{"formula": "Ta3TiB8", "sg": "P6/mmm, no. 191", "xc": "DFT (r2SCAN)", "R(450 nm) [%]": 56, "R(550 nm) [%]": 66, "R(633 nm) [%]": 66, "R(650 nm) [%]": 67}
{"formula": "Ag3Pt", "sg": "C2/m, no. 12", "xc": "DFT (r2SCAN)", "R(450 nm) [%]": 54, "R(550 nm) [%]": 57, "R(633 nm) [%]": 61, "R(650 nm) [%]": 62}
{"formula": "Zr4Ni3As8", "sg": "P-4m2", "xc": "DFT (r2SCAN)", "R(450 nm) [%]": 54, "R(550 nm) [%]": 54, "R(633 nm) [%]": 59, "R(650 nm) [%]": 59}
{"formula": "Ca3Rh2Ge7", "sg": "Cmmm", "xc": "DFT (r2SCAN)", "R(450 nm) [%]": 49, "R(550 nm) [%]": 50, "R(633 nm) [%]": 58, "R(650 nm) [%]": 59}
{"formula": "AuFe4V", "sg": "F-43m, no. 216", "xc": "DFT (r2SCAN)", "R(450 nm) [%]": 58, "R(550 nm) [%]": 59, "R(633 nm) [%]": 55, "R(650 nm) [%]": 56}
{"formula": "NbNi2Sb", "sg": "P63/mmc, no. 194", "xc": "DFT (r2SCAN)", "R(450 nm) [%]": 53, "R(550 nm) [%]": 52, "R(633 nm) [%]": 54, "R(650 nm) [%]": 53}
{"formula": "ZnIr2Co", "sg": "R3m, no. 160", "xc": "DFT (r2SCAN)", "R(450 nm) [%]": 63, "R(550 nm) [%]": 65, "R(633 nm) [%]": 64, "R(650 nm) [%]": 65}
{"formula": "Zn2Au7Ag", "sg": "I4/mmm, no. 139", "xc": "DFT (r2SCAN)", "R(450 nm) [%]": 59, "R(550 nm) [%]": 83, "R(633 nm) [%]": 85, "R(650 nm) [%]": 86}
{"formula": "PdLaSi3", "sg": "P2/m, no. 10", "xc": "DFT (r2SCAN)", "R(450 nm) [%]": 48, "R(550 nm) [%]": 50, "R(633 nm) [%]": 49, "R(650 nm) [%]": 50}
{"formula": "PtPd6CaSr2B2", "sg": "R-3m, no. 166", "xc": "DFT (r2SCAN)", "R(450 nm) [%]": 50, "R(550 nm) [%]": 52, "R(633 nm) [%]": 55, "R(650 nm) [%]": 55}
{"formula": "CuAu5", "sg": "Amm2", "xc": "DFT (r2SCAN)", "R(450 nm) [%]": 52, "R(550 nm) [%]": 60, "R(633 nm) [%]": 67, "R(650 nm) [%]": 71}
{"formula": "Ga4Rh5Hf", "sg": "P4/mmm, no. 123", "xc": "DFT (r2SCAN)", "R(450 nm) [%]": 48, "R(550 nm) [%]": 49, "R(633 nm) [%]": 50, "R(650 nm) [%]": 51}
{"formula": "CePd2Al2", "sg": "P4/nmm", "xc": "DFT (r2SCAN)", "R(450 nm) [%]": 48, "R(550 nm) [%]": 64, "R(633 nm) [%]": 66, "R(650 nm) [%]": 66}
{"formula": "InAu2Mg", "sg": "P2/m, no. 10", "xc": "DFT (r2SCAN)", "R(450 nm) [%]": 84, "R(550 nm) [%]": 83, "R(633 nm) [%]": 83, "R(650 nm) [%]": 82}
{"formula": "Ag6Au5Ga", "sg": "C2/m", "xc": "DFT (r2SCAN)", "R(450 nm) [%]": 50, "R(550 nm) [%]": 82, "R(633 nm) [%]": 88, "R(650 nm) [%]": 89}
{"formula": "LaRhPtAl5", "sg": "Imm2", "xc": "DFT (r2SCAN)", "R(450 nm) [%]": 52, "R(550 nm) [%]": 55, "R(633 nm) [%]": 54, "R(650 nm) [%]": 54}